With r²SCAN, we obtain for Ca2Ni7P4 (Pmn2_1, orthorhombic) a maximum ρλ over the transport axes of 53.8 ×10⁻¹⁶ Ω m².

With r2SCAN+U, we obtain for CuNiO2 (P63/mmc) a maximum ρλ over the transport axes of 20.2 ×10⁻¹⁶ Ω m² and a spin polarization of the current of 100 %.

With r²SCAN, we obtain for MnNiPd14 (P4/mmm, tetragonal) a maximum ρλ over the transport axes of 11.1 ×10⁻¹⁶ Ω m² and a spin polarization of the current of 16 %.

With r2SCAN+rVV10, we obtain for TlAuSnTe2 (P2/c, monoclinic) a maximum ρλ over the transport axes of 488 ×10⁻¹⁶ Ω m².